Calculated properties

| compound | symmetry | system | theory | remark | result |
|---|---|---|---|---|---|
| monoclinic Sn2Ca3SrO8 | #6 | - | MACE-MPA-0 (machine-learned potential) | - | volume 14.0 Å³ per atom |
| orthorhombic InLuCsF7 | #38 | - | SOGGA | - | formation energy -3.19 eV per atom |
| trigonal Ga2Ir4Cu3 | #164 | - | hybrid DFT (HSE06) | - | density of states within about 0.2 eV of the Fermi level 0.458 states/eV per atom |
| BaSiN2 | I-42d | - | RPA@r2SCAN | - | formation energy -1.18 eV per atom |
| Ba2In2O5 | Ima2 | +1% biaxial strain in the (001) plane | DFT (PBEsol) | - | energy relative to the unstrained cell 1.865 meV/atom; mean in-plane stress, positive in tension 1.758 GPa |
| Al3AsSb2 | Pmm2 | - | DFT (PBEsol) | - | volume 26.9 Å³ per atom |
| cubic MgSc2Ba | #225 | - | SCAN | - | volume 29.1 Å³ per atom |
| rhombohedral BiGaCdTe | #160 | - | DFT (PBEsol) | metallic, and in good metals electrons carry most of the heat; the lattice part leaves out scattering by electrons, so may be too high | lowest optical phonon at the zone centre (negative if imaginary) 28.22 cm⁻¹; mean lattice thermal conductivity at 300 K 5.866 W/(m K); lattice thermal conductivity across the c axis at 300 K 5.853 W/(m K); lattice thermal conductivity along the c axis at 300 K 5.891 W/(m K); mean lattice thermal conductivity at 300 K with a single isotope of each element 5.942 W/(m K) |